First-principles data

HISS predicts that the (001) face of rock salt ThN (film thickness 7.7 Å) has a theoretical bandgap energy of 0.00 eV. MACE-MPA-0 (machine-learned potential) predicts that a sheet of Ni2SnTe2 [P6_3/mmc] (number of layers: 1) (remark: doubtful: it includes the strain energy of another functional's geometry) has a ΔEf of -0.22 eV/atom. r²SCAN+SOC predicts that the (100) surface of MgAgCu [P4/nmm] (7.6 Å film) has a surface energy σ of 1.23 J m⁻². PBEsol gives Au substituting for Hg in HgZn2S2Se [P3m1] (1 in 4) an energy of substitution of 1.02 eV.